- pristine Ru(0001), reaction Ru(tmm)(CO)3 → C7H5O3Ru* + H* (by C-H scission; Ru(tmm)(CO)3 = tricarbonyl(trimethylenemethane)ruthenium) at a full inhibitor layer of butylphosphonic acid (bound by BuPO3H2 → PC4H10O3* + ½ H2; 5.7 per nm²), less one molecule per cell,, lateral cell area: 1.57 nm²: optB88-vdW//r²SCAN+rVV10 (remark: not checked against measurements; the reference layer relaxed to a lower form; the top may be a constrained point on the way into the layer) transition-state energy relative to the separated reactants 1.73 eV, transition-state energy difference between the inhibited and uninhibited surfaces (inhibited − uninhibited, each at its best site) 4.45 eV
- amorphous Ta2O5 film surface with an areal OH density of 4.7/nm², reaction C2H3O2* + H2O → AcOH + OH* at a full inhibitor layer of acetic acid (bound by AcOH + OH* → C2H3O2* + H2O; 3.9 per nm²), lateral cell area: 1.27 nm²: HSE06-D3(BJ)//r²SCAN+rVV10 (remark: r2SCAN+rVV10 missed its lab check on layers' densities and losses; one patch of a glass that a learned potential made; the reference surface relaxed to a lower form; the slab has a lower form) transition-state energy relative to the separated reactants -0.85 eV, reaction energy with the products still adsorbed, referenced to the separated reactants -0.86 eV, reaction energy from the separated reactants to the separated products 0.52 eV, byproduct desorption energy, E_des 1.38 eV
- amorphous HfO2 with 6.7 OH per nm², reaction O-H* + HfCp2Me2 → O-Hf(C5H5)2Me* + CH4 (HfCp2Me2 = bis(cyclopentadienyl)dimethylhafnium) at a full inhibitor layer of (dimethylamino)trimethylsilane (bound by SiMe3(NMe2) + H* → SiC3H9* + C2H7N; 2.5 per nm²), 1.19 nm² cell: r²SCAN+rVV10 (remark: not checked against measurements; one patch of a glass that a learned potential made) transition-state energy relative to the separated reactants 1.41 eV, activation energy from the adsorbed state 2.17 eV, transition-state energy difference between the inhibited and uninhibited surfaces (inhibited − uninhibited, each at its best site) 1.84 eV, reaction energy with the products still adsorbed, referenced to the separated reactants -0.75 eV, reaction energy from the separated reactants to the separated products -0.59 eV
- amorphous Si3N4 surface with 4.3 NH2 nm⁻² and 4.3 NH nm⁻², reaction [C5H7O2]* + Hf(NEtMe)4 → NEtMe* + [C5H7O2]Hf(NEtMe)3 (Hf(NEtMe)4 = tetrakis(ethylmethylamido)hafnium) at a full inhibitor layer of acetylacetone (enol) (bound by Hacac + NH2* → C5H7O2* + NH3; 3.4 per nm²), less one molecule per cell,, lateral cell area: 1.16 nm²: rev-vdW-DF2//r²SCAN+rVV10 (remark: not checked against measurements; from a constrained structure, not a true saddle; its edge-sharing tetrahedra may be unusually reactive; one patch of a glass that a learned potential made; the slab has a lower form) transition-state energy relative to the separated reactants 3.02 eV
- BPSG dielectric containing three boron and two phosphorus atoms per 14 silicon atoms (represented by Si28B6P4O75), reaction P-O + NH3 → P-NH2 + H-O of one molecule with one P-O bond, one typical scissile bond of 1.56 Å, first coordination shell of the attacked P: 4 O, of the leaving O: 1 P and 1 Si subtending 151°: rev-vdW-DF2 on r²SCAN+rVV10 geometries (remark: barely checked against measurements; the glass is a bond-switching model; probably about 0.2 eV too low, to judge by coupled cluster on molecules; the highest of 2 saddles; the H passes by way of another atom; a higher saddle may lie on the way) energy of the activated complex relative to the free gas and the bare glass 1.41 eV, barrier height from the molecule's lowest-energy configuration adjacent to the bond 1.72 eV
- bare W(110), reaction [C2H5S]* + HfCl4 → Cl* + [C2H5S]HfCl3 at a full inhibitor layer of diethyl disulfide (bound by Et2S2 → 2 C2H5S*; 2.7 per nm²), 1.48 nm² cell: rev-vdW-DF2//r²SCAN+rVV10 (remark: not checked against measurements; from a constrained structure, not a true saddle) transition-state energy relative to the separated reactants 0.21 eV, activation energy from the adsorbed state 0.64 eV
- pristine Cu(111), reaction Hf(OtBu)4 → C16H35HfO4* + H* (by C-H scission; Hf(OtBu)4 = tetrakis(tert-butoxo)hafnium) at a full inhibitor layer of acetylacetone (enol) (bound by Hacac → C5H7O2* + ½ H2; 2.7 per nm²), lateral cell area: 1.48 nm²: rev-vdW-DF2//r²SCAN+rVV10 (remark: not checked against measurements; the inhibitors move aside, over an unknown barrier) transition-state energy relative to the separated reactants 1.06 eV, activation energy from the adsorbed state 1.58 eV, transition-state energy difference between the inhibited and uninhibited surfaces (inhibited − uninhibited, each at its best site) 0.59 eV, reaction energy with the products still adsorbed, referenced to the separated reactants 0.24 eV
- amorphous SiO2 film surface with an areal OH density of 4.1/nm², reaction O-[C4H12NSi]* + Ru(EtCp)(NC4H4) → O-Ru(NC4H4)* + [C4H12NSi]EtCp (Ru(EtCp)(NC4H4) = (ethylcyclopentadienyl)(pyrrolyl)ruthenium) at a full inhibitor layer of bis(dimethylamino)dimethylsilane (bound by SiMe2(NMe2)2 + H* → SiC4H12N* + C2H7N; 2.1 per nm²), lateral cell area: 1.45 nm²: optB88-vdW//r²SCAN+rVV10 (remark: not checked against measurements; a higher saddle may lie on the way; from a constrained structure, not a true saddle; one patch of a glass that a learned potential made; the slab has a lower form) transition-state energy relative to the separated reactants 2.68 eV, activation energy from the adsorbed state 3.65 eV
- bare TiN(100) slab, reaction BuCHCH2 → C6H11* + H* (by C-H scission, on the surface's metal atoms; BuCHCH2 = 1-hexene), lateral cell area: 1.16 nm²: rev-vdW-DF2//r²SCAN+rVV10 (remark: r2SCAN+rVV10 missed its lab check on barriers) transition-state energy relative to the separated reactants 0.70 eV
- amorphous Al2O3 with 7.2 OH per nm², reaction O-H* + Ru(tmm)(CO)3 → O-Ru(CO)3(tmm·H)* (Ru(tmm)(CO)3 = tricarbonyl(trimethylenemethane)ruthenium) at a full inhibitor layer of (dimethylamino)trimethylsilane (bound by SiMe3(NMe2) + H* → SiC3H9* + C2H7N; 2.7 per nm²), 1.11 nm² cell: ωB97M-V//r²SCAN+rVV10 (remark: not checked against measurements; one patch of a glass that a learned potential made; the slab has a lower form) transition-state energy relative to the separated reactants 1.79 eV, activation energy from the adsorbed state 2.50 eV, transition-state energy difference between the inhibited and uninhibited surfaces (inhibited − uninhibited, each at its best site) 1.14 eV, reaction energy with the products still adsorbed, referenced to the separated reactants 0.78 eV
- Cu2O(100) with 5.6 bridging OH per nm² (a model of copper's native oxide), reaction HfCl4 → HfCl3* + Cl* at a full inhibitor layer of ethanol (bound by EtOH + OH* → C2H5O* + H2O; 5.6 per nm²), less one molecule per cell,, 1.43 nm² cell: optB88-vdW//r²SCAN+rVV10 (remark: not checked against measurements; a higher saddle may lie on the way) transition-state energy relative to the separated reactants -0.71 eV, activation energy from the adsorbed state 0.19 eV, transition-state energy difference between the inhibited and uninhibited surfaces (inhibited − uninhibited, each at its best site) 0.28 eV
- (111) surface of silicon with one H atop every top-layer Si atom, etch step (*Si)GeBr3 + H(g) → *Si• + GeHBr3(g) (H• breaking the last Ge-Si back bond, from the Ge side), lateral cell area of 1.15 nm²: HSE06-D3(BJ)//r²SCAN+rVV10 with a ωB97M-V cluster correction (remark: r2SCAN+rVV10 missed its lab check on barriers; semilocal DFT tends to lower or remove radicals' barriers; the saddle covers only a later part of the step) transition-state energy relative to the separated reactants 0.14 eV
- bare Mo(110), reaction Ru(tmm)(CO)3 → Ru(tmm)(CO)2* + CO* (Ru(tmm)(CO)3 = tricarbonyl(trimethylenemethane)ruthenium), 1.12 nm² cell: r²SCAN+rVV10 (remark: this method missed its lab check on barriers; a lower path may exist) transition-state energy relative to the separated reactants -5.35 eV
- amorphous TiO2 film surface with an areal OH density of 4.1/nm², reaction [C2H3O2]* + Hf(NMe2)4 → NMe2* + [C2H3O2]Hf(NMe2)3* (Hf(NMe2)4 = tetrakis(dimethylamido)hafnium) at a full inhibitor layer of acetic acid (bound by AcOH + OH* → C2H3O2* + H2O; 4.1 per nm²), lateral cell area: 1.46 nm²: HSE06-D3(BJ)//r²SCAN+rVV10 (remark: not checked against measurements; a higher saddle may lie on the way; an unconfirmed saddle; one patch of a glass that a learned potential made) transition-state energy relative to the separated reactants -0.31 eV, activation energy from the adsorbed state 0.69 eV
- CH2-bridged OSG (SiCOH) with CH2 at 25% of the bridging sites (modeled as Si32C16O48H32), reaction Si-C + NH3 → Si-NH2 + H-C of one molecule with one Si-C bond, site selected as typical, Si–C distance 1.85 Å, first shell of 2 O and 2 C for the attacked Si, 2 H and 2 Si for the leaving C, Si–C–neighbor angles 110°, 110°, 111°: PBE0-D3(BJ) on r²SCAN+rVV10 geometries (remark: barely checked against measurements; the glass is a bond-switching model; probably about 0.2 eV too low, to judge by coupled cluster on molecules) energy of the activated complex relative to the free gas and the bare glass 2.17 eV, barrier height from the molecule's lowest-energy configuration adjacent to the bond 2.67 eV
- bare C54-phase TiSi2(001), reaction Ru(tmm)(CO)3 → Ru(tmm)(CO)2* + CO* (Ru(tmm)(CO)3 = tricarbonyl(trimethylenemethane)ruthenium) at a full inhibitor layer of butylphosphonic acid (bound by BuPO3H2 → PC4H10O3* + H*; 3.8 per nm²), less one molecule per cell,, lateral cell area: 1.57 nm²: rev-vdW-DF2//r²SCAN+rVV10 (remark: not checked against measurements; a surface atom is drawn up, over an unknown barrier; from a constrained structure, not a true saddle; the slab has a lower form) transition-state energy relative to the separated reactants 1.22 eV, activation energy from the adsorbed state 1.87 eV, transition-state energy difference between the inhibited and uninhibited surfaces (inhibited − uninhibited, each at its best site) 3.48 eV